When AgSn₂GeAs₄ (space group I4̄2m, no. 121) is calculated with r2SCAN+rVV10, the lightness (L*) is 70, the CIELAB a* is -2, the CIE 1976 b* coordinate is 2 and the CIE 1976 a,b chroma is 3.

We ran r2SCAN+U on SnMoF₆ (space group C2/m, no. 12) and found that its width of the fully spin-polarized energy window below the VBM is 0.62 eV and its onset of opposite-spin states above the bottom of the conduction band is 1.05 eV.